Calculated properties

When the etch step (*Si)2(*SiH)Si• + CH3F(g) → (*Si)2(*SiH)SiF + CH3(g) (the dangling bond taking F from CH3F) on H-terminated Si(100)-(2×1) (one H per dimer atom) (lateral cell size: 1.18 nm²) is calculated with r2SCAN+rVV10, the Si-F distance at the transition state (a bond that the reaction forms) is 1.95 Å, the fluorine–carbon separation in the transition state for the bond that breaks is 1.65 angstrom and the lower bound on the magnitude of the TS imaginary frequency is 732 cm-1.